Simulation summary

formula	case	method	remark	result
uncovered cubic TaN(100) in a distorted form	HfCl4 adsorbed on a full inhibitor layer of pyridine (bound by pyridine → C5H4N* + ½ H2; 5.2 per nm²), less one molecule per cell,, 1.54 nm² cell	transition-state theory on rev-vdW-DF2//r2SCAN+rVV10	not checked against measurements; its electronic state is in doubt; the ideal slab's distortion is peculiar to this cell; with estimated vibrations	Arrhenius activation energy of molecular desorption (250 °C) 1.62 eV; log10 of the rate constant of molecular desorption in s⁻¹ (150 °C) -1.4; log10 of the rate constant of molecular desorption in s⁻¹ (250 °C) 2.3; log10 of the rate constant of molecular desorption in s⁻¹ (350 °C) 4.8
a-HfO2 (6.7 OH/nm²)	H2O adsorbed on a full inhibitor layer of 2,2,6,6-tetramethyl-3,5-heptanedione (enol) (bound by Hthd + OH* → C11H19O2* + H2O; 1.7 per nm²), 1.19 nm² cell	transition-state theory on HSE06-D3(BJ)//r2SCAN+rVV10	r2SCAN+rVV10 missed its lab check on layers' densities and losses; one patch of a glass that a learned potential made	Arrhenius activation energy of molecular desorption (250 °C) 0.92 eV; log10 of the rate constant of molecular desorption in s⁻¹ (150 °C) 5.9; log10 of the rate constant of molecular desorption in s⁻¹ (250 °C) 8.0; log10 of the rate constant of molecular desorption in s⁻¹ (350 °C) 9.4; log10 of the rate constant of molecular desorption in s⁻¹ (450 °C) 10.4
bare TiN(100)	tricarbonyl(cycloheptatriene)molybdenum adsorbed on a full inhibitor layer of trimethoxy(propyl)silane (bound by Si(nPr)(OMe)3 → SiC5H13O2* + CH3O*; 1.7 per nm²), 1.78 nm² cell	transition-state theory on r2SCAN+rVV10	not checked against measurements; with estimated vibrations	Arrhenius activation energy of molecular desorption (250 °C) 1.10 eV; log10 of the prefactor of molecular desorption in s⁻¹ (250 °C) 20.2; log10 of the rate constant of molecular desorption in s⁻¹ (150 °C) 7.1; log10 of the rate constant of molecular desorption in s⁻¹ (250 °C) 9.6; log10 of the rate constant of molecular desorption in s⁻¹ (350 °C) 11.3
a-SiO2 (4.1 OH/nm²)	bis(hexafluoroacetylacetonato)copper adsorbed on a full inhibitor layer of (dimethylamino)trimethylsilane (bound by SiMe3(NMe2) + H* → SiC3H9* + C2H7N; 2.8 per nm²), 1.45 nm² cell	transition-state theory on optB88-vdW//r2SCAN+rVV10	not checked against measurements; crowded by its periodic images; one patch of a glass that a learned potential made; the slab has a lower form; with estimated vibrations	Arrhenius activation energy of molecular desorption (250 °C) 1.04 eV; log10 of the rate constant of molecular desorption in s⁻¹ (150 °C) 6.1; log10 of the rate constant of molecular desorption in s⁻¹ (250 °C) 8.5; log10 of the rate constant of molecular desorption in s⁻¹ (350 °C) 10.1
hydroxylated hexagonal La2O3(0001), with 10.0 OH per nm²	bis(ethylcyclopentadienyl)ruthenium adsorbed on a full inhibitor layer of aniline (bound by aniline + OH* → C6H6N* + H2O; 3.3 per nm²), less one molecule per cell,, 1.20 nm² cell	transition-state theory on r2SCAN+rVV10	not checked against measurements; the slab has a lower form; the surface has many forms, and lower ones may exist; with estimated vibrations	Arrhenius activation energy of molecular desorption (250 °C) 0.83 eV; log10 of the prefactor of molecular desorption in s⁻¹ (250 °C) 18.2; log10 of the rate constant of molecular desorption in s⁻¹ (150 °C) 8.3; log10 of the rate constant of molecular desorption in s⁻¹ (250 °C) 10.2; log10 of the rate constant of molecular desorption in s⁻¹ (350 °C) 11.5
clean Ru(0001) surface	tricarbonyl(trimethylenemethane)ruthenium adsorbed on a full inhibitor layer of CF3C2H4SH (bound by CF3C2H4SH → C3H4SF3* + ½ H2; 5.7 per nm²), less one molecule per cell,, 1.57 nm² cell	transition-state theory on rev-vdW-DF2//r2SCAN+rVV10	not checked against measurements; the reference layer relaxed to a lower form; with estimated vibrations	Arrhenius activation energy of molecular desorption (250 °C) 0.47 eV; log10 of the rate constant of molecular desorption in s⁻¹ (150 °C) 11.9; log10 of the rate constant of molecular desorption in s⁻¹ (250 °C) 13.0
bare W(110)	MoCl5 adsorbed on a full inhibitor layer of (3-aminopropyl)triethoxysilane (bound by APTES → SiC7H18NO2* + C2H5O*; 1.3 per nm²), 1.48 nm² cell	transition-state theory on optB88-vdW//r2SCAN+rVV10	not checked against measurements; the adsorbed precursor is ionized, so this holds only at about one per cell; the reference layer relaxed to a lower form; with estimated vibrations	Arrhenius activation energy of molecular desorption (400 °C) 2.36 eV; log10 of the rate constant of molecular desorption in s⁻¹ (250 °C) -5.9; log10 of the rate constant of molecular desorption in s⁻¹ (400 °C) -0.8; log10 of the rate constant of molecular desorption in s⁻¹ (550 °C) 2.4
amorphous MoO3 with 4.1 OH per nm² (a model of molybdenum's native oxide)	bis(ethylcyclopentadienyl)ruthenium adsorbed on a full inhibitor layer of 3-hexyne (bound by hexyne + H* → C6H11*; 2.7 per nm²), less one molecule per cell,, 1.46 nm² cell	transition-state theory on HSE06-D3(BJ)//r2SCAN+rVV10	not checked against measurements; one patch of a glass that a learned potential made; with estimated vibrations	Arrhenius activation energy of molecular desorption (250 °C) 0.73 eV; log10 of the rate constant of molecular desorption in s⁻¹ (150 °C) 9.5; log10 of the rate constant of molecular desorption in s⁻¹ (250 °C) 11.2; log10 of the rate constant of molecular desorption in s⁻¹ (350 °C) 12.3
clean Cu(111) surface	RuO4 adsorbed on a full inhibitor layer of butyltrihydroxysilane (bound by Si(nBu)(OH)3 → SiC4H11O3* + ½ H2; 5.4 per nm²), less one molecule per cell,, 1.48 nm² cell	transition-state theory on rev-vdW-DF2//r2SCAN+rVV10	not checked against measurements; it binds more strongly between the inhibitors; the reference layer relaxed to a lower form; with estimated vibrations	Arrhenius activation energy of molecular desorption (250 °C) 0.69 eV; log10 of the rate constant of molecular desorption in s⁻¹ (150 °C) 7.2; log10 of the rate constant of molecular desorption in s⁻¹ (250 °C) 8.8; log10 of the rate constant of molecular desorption in s⁻¹ (350 °C) 9.8
clean Mo(110) surface	tris(tert-butoxy)(hydroxy)silane adsorbed on a full inhibitor layer of aniline (bound by aniline → C6H6N* + ½ H2; 2.6 per nm²), 1.54 nm² cell	transition-state theory on rev-vdW-DF2//r2SCAN+rVV10	not checked against measurements; with estimated vibrations	Arrhenius activation energy of molecular desorption (250 °C) 0.73 eV; log10 of the rate constant of molecular desorption in s⁻¹ (150 °C) 11.0; log10 of the rate constant of molecular desorption in s⁻¹ (250 °C) 12.7
a-Si3N4 with an areal density of 4.3 per nm² for NH2 and 4.3 per nm² for NH	tricarbonyl(trimethylenemethane)ruthenium adsorbed on a full inhibitor layer of pinacolborane (bound by HBpin + H* → BC6H12O2* + H2; 1.7 per nm²), less one molecule per cell,, 1.16 nm² cell	transition-state theory on rev-vdW-DF2//r2SCAN+rVV10	not checked against measurements; one patch of a glass that a learned potential made; the slab has a lower form; with estimated vibrations	Arrhenius activation energy of molecular desorption (250 °C) 0.55 eV; log10 of the rate constant of molecular desorption in s⁻¹ (150 °C) 11.0; log10 of the rate constant of molecular desorption in s⁻¹ (250 °C) 12.2; log10 of the rate constant of molecular desorption in s⁻¹ (350 °C) 13.1
a-Al2O3 (7.2 OH/nm²)	MoCl5 adsorbed on a full inhibitor layer of 1,2-ethanedithiol (bound by ethanedithiol + OH* → C2H5S2* + H2O; 2.7 per nm²), 1.11 nm² cell	transition-state theory on HSE06-D3(BJ)//r2SCAN+rVV10	not checked against measurements; one patch of a glass that a learned potential made; the reference layer relaxed to a lower form; the slab has a lower form; with estimated vibrations	Arrhenius activation energy of molecular desorption (400 °C) 1.39 eV; log10 of the rate constant of molecular desorption in s⁻¹ (250 °C) 4.8; log10 of the rate constant of molecular desorption in s⁻¹ (400 °C) 7.8; log10 of the rate constant of molecular desorption in s⁻¹ (550 °C) 9.7